Calculated properties

ScCl₃ + SiH₄ → Sc(SiH₃)Cl₂ + HCl silylation transition state in the gas phase, singlet path by ωB97X-D3(BJ) → Sc-Cl distance (breaking bond) 2.54 Å, Sc-Cl Mayer bond order (breaking bond) 0.48, H-Si distance (breaking bond) 2.22 Å, H-Si Mayer bond order (breaking bond) 0.13, Sc-Si distance (forming bond) 2.74 Å, Sc-Si Mayer bond order (forming bond) 0.81